Calculated properties

We ran DFT-r2SCAN on PbAs2O6 in P63/mcm and found that its bulk modulus B_0 is 129 GPa.

We ran DFT-r2SCAN on W2MoAl2Si4 in C222 and found that its bulk modulus B_0 is 208 GPa.